{"compound": "O vacancy holding two H in amorphous In-Ga oxide (In:Ga = 3:1)", "system": "mean of the values at the individual sites", "method": "HSE06 (relaxed in HSE06)", "remark": "a learned potential made the glass; not checked against measurements; in r2SCAN it would probably ionise first at some sites", "lowest barrier for a single H hop between metal atoms, charge state 0 [eV]": 0.79}
{"compound": "Al2O3 (amorphous, 7.2 surface OH per nm²)", "system": "O atom (bonded to C and Hf, and to Al of the surface; O-C 1.42 Å, O-Hf 2.33 Å, O-surface Al 1.85 Å) of intact adsorbed Hf(OMe)4, coverage = 0.90/nm2", "method": "PBEsol ΔSCF on r2SCAN+rVV10 geometries", "remark": "not checked against measurements; one small patch, and a learned potential made the glass; the surface is metastable, as it has a lower form; partly dissociated, with a bond stretched by over 18%; a bond of the surface opens", "O 1s binding energy shift relative to O bonded to C and Hf in gas-phase Hf(OMe)4 [eV]": -0.37}
{"compound": "H2 adsorbed on Mo(110) with a precoverage of 1.7 (CH3)3CN nm⁻²", "system": "supercell area of 1.75 nm²", "method": "optB88-vdW//rev-vdW-DF2", "remark": "the same calculation in rev-vdW-DF2 missed its lab check on clean surfaces", "adsorption energy ΔE_ads (exothermic negative) [eV]": -0.34}
{"compound": "surface-bound AlH2(acac) on Rh(111)", "system": "acac: acetylacetonate", "method": "optB88-vdW//rev-vdW-DF2", "remark": "the same calculation in rev-vdW-DF2 missed its lab check; some starts fell apart, so it may be short-lived", "adsorption energy ΔE_ads (exothermic negative) [eV]": -2.41, "ΔE_form (ref. Al(s), CH4(g), H2O(g), H2(g)) [eV]": 1.48}
{"compound": "ZnInGaO4 (indium gallium zinc oxide)", "space_group": "R3m", "system": "phosphorus atom occupying an oxygen lattice site, 3a site, CN = 3 (Ga), d_avg = 1.91 Å", "method": "HSE06", "nearest-neighbour distance dNN of P (neighbour: Ga), charge -1 [Å]": 2.17, "phosphorus displacement from the lattice site in the -1 charge state [Å]": 0.40}
{"compound": "Al interstitial in a-Mo2C", "system": "relaxed from the largest voids, site-averaged", "method": "r2SCAN", "remark": "this method missed its lab check; a learned potential made the glass; some hops end in hardly any well; other atoms move most in some hops; single hops understate the barrier to diffusion", "Em of the easiest single hop [eV]": 1.69, "E_sol at the saddle point of the easiest hop, referenced to bulk Al [eV]": 2.54}
{"compound": "HfO2", "space_group": "Pca21", "system": "vacancy of Hf next to a vacancy of O, charge -3, spin 1/2, on the O site with 3 Hf at a mean 2.10 Å, about C1 symmetry, nucleus: O with 4 Hf at 2.12 to 2.24 Å, 2.24 Å from the atom with the most spin", "method": "r2SCAN on HSE06 geometries", "remark": "the electron may be partly the host's own", "quadrupolar coupling constant χ of oxygen-17 [MHz]": -1.43, "local spin population from Voronoi analysis [electrons]": 0.013}
{"compound": "gaseous IrCl3", "system": "name: iridium trichloride", "method": "CCSD(T)//ωB97X-D3(BJ)", "remark": "not checked against measurements; a ground state's spin is unsure", "adiabatic ionization energy [eV]": 9.43, "EA_ad [eV]": 3.46, "vertical electron detachment energy of the anion [eV]": 3.61}
{"compound": "NH3(ads) → NH2(ads) + H(ads) on Ru(10-15) at an O precoverage of 8.9 nm⁻²", "system": "supercell area of 1.35 nm²", "method": "rev-vdW-DF2", "remark": "the barrier may be too high, as the path starts above the reactants' lowest state; the layer rearranges into a higher form than its reference, and a lower one may exist; the search may have missed a lower arrangement of the layer", "stretched N-H bond length in the TS geometry (bond breaking) [Å]": 1.51, "rigid-slab imaginary frequency at the first-order saddle point, given as a positive number [1/cm]": 1077, "net Bader charge of the adsorbate at the transition state [e]": -0.01, "ZPE(TS) − ZPE(reactant state) [eV]": -0.18}
{"compound": "CHNH2(ads) → NH2(ads) + CH(ads) on TaSi2(10-12) with Si termination", "method": "harmonic transition-state theory on r2SCAN+rVV10//rev-vdW-DF2", "remark": "the same calculation in rev-vdW-DF2 missed its lab check on barriers; the surface itself rearranges", "log10 of the forward rate coefficient in s⁻¹ at 200 °C": 3.8, "log10 of the forward rate coefficient in s⁻¹ at 300 °C": 5.4, "log10 of the forward rate coefficient in s⁻¹ at 400 °C": 6.6}
{"compound": "Cu(100) (clean surface)", "system": "surface Cu atom (bonded to 8 Cu, and to 2 C of the adsorbate; 0.1 Å above the adsorbate-free surface's top heavy atom; one of 2 alike) beside intact adsorbed pyridine, coverage = 0.99/nm2", "method": "r2SCAN ΔSCF on r2SCAN+rVV10 geometries", "remark": "its lab check passed, but had no case like this", "binding energy Eb of the copper 2p3/2 level with respect to the Fermi energy after calibration to one experimental line [eV]": 932.85, "Cu 2p3/2 core-level shift with respect to the substrate line [eV]": 0.05, "initial-state part of BE(Cu 2p3/2) − BE(substrate Cu 2p3/2) [eV]": -0.06, "Cu 2p3/2 final-state shift vs. the substrate line [eV]": 0.11}
{"compound": "PtI2* ⟶ PtI* + I* at the Si-terminated (011) facet of PtSi (lattice constants b < a < c)", "method": "harmonic transition-state theory on optB88-vdW//rev-vdW-DF2", "remark": "the same calculation in rev-vdW-DF2 missed its lab check on barriers", "log10 of the forward rate coefficient in s⁻¹ at 200 °C": 9.7, "log10 of the forward rate coefficient in s⁻¹ at 300 °C": 10.2, "log10 of the forward rate coefficient in s⁻¹ at 400 °C": 10.6, "lg(k_rev/s⁻¹) at 300 °C, site-normalised, unit coverages": 9.6}